We ran PBEsol on HSE06 geometries on Si on Al's site next to a vacancy of N in wurtzite AlN (P63mc) (charge +1, spin 1/2, about Cs symmetry, nucleus: Al with 4 N at 1.88 to 1.90 Å, 6.3 Å from the atom with the most spin, mean of 2 alike) (remark: the isotropic part lacks core polarization) and found that its isotropic ²⁷Al hyperfine coupling a is 12.1 MHz and its axial ²⁷Al hyperfine coupling b (A∥ = a + 2b) is 1.28 MHz.

We ran PBEsol on HSE06 geometries on the magnesium–yttrium complex (Mg_{Al}–Y_{Al}) in α-Al2O3 (charge 0, spin 1/2, about C1 symmetry, nucleus: Al with 6 O at 1.85 to 1.96 Å, 1.96 Å from the atom with the most spin) (remark: the isotropic part lacks core polarization) and found that its isotropic ²⁷Al hyperfine coupling a is -8.81 MHz and its axial ²⁷Al hyperfine coupling b (A∥ = a + 2b) is 1.49 MHz.